HSE06 hybrid DFT predicts that La at the Hf position complexed with Si at the Hf position (LaHf–SiHf) in HZO (HfZrO4) (Pc) (polar orthorhombic phase, Hf and Zr in alternate (001) planes, charge 0, spin 1/2, about C1 symmetry, nucleus: O with 1 Si at 1.69 Å, 1 Zr at 2.26 Å and 1 La at 2.61 Å, 2.09 Å from the atom with the most spin) (remark: a lower, rearranged state exists) has an oxygen-17 hyperfine interaction tensor eigenvalue closest to zero of -33.4 MHz, a ¹⁷O HFC principal value Aii (second largest in magnitude) of -33.6 MHz, a largest-magnitude principal value of the ¹⁷O hyperfine tensor of -187 MHz and a core spin-polarisation contribution to A_iso(¹⁷O) of 43.0 MHz.
HSE06 hybrid DFT predicts that Hf at the Al position complexed with Zr at the Al position (HfAl–ZrAl) in alpha-alumina (charge -1, spin 1/2, about C1 symmetry, nucleus: O with 3 Al at 1.83 to 2.12 Å and 1 Hf at 2.12 Å, 3.29 Å from the atom with the most spin) has an oxygen-17 hyperfine interaction tensor eigenvalue closest to zero of -1.00 MHz, a ¹⁷O HFC principal value Aii (second largest in magnitude) of -1.48 MHz, a largest-magnitude principal value of the ¹⁷O hyperfine tensor of -13.3 MHz and a core spin-polarisation contribution to A_iso(¹⁷O) of 2.38 MHz.